Formula; Symmetry; System; Theory; Remark; Result
YZrZn4; F-43m; neutral Zn vacancy, 24-atom cell; LDA; -; density of states within about 0.4 eV of the Fermi energy 0.970 states/eV per atom
Pb2SnS2Se; P-3m1; -; HSE06; -; ΔH_f -0.5 eV per atom
RbGeFBr2; P2_1/m; bismuth replacing germanium (Bi_Ge), 1 in every 6 substituted; HSE06; -; "unit-cell parameter a 5.574 Å; b 8.305 Å; length of lattice vector c 8.288 Å; average distance from the impurity site to its closest neighbour 2.070 Å; change in average atomic volume 1.361 %"
HfTi3O8; Cm; neutral O vacancy (site 1 of 8), 36-atom cell, from the pure elements; WC; doubtful: it includes the strain energy of another functional's geometry; formation energy 5.2 eV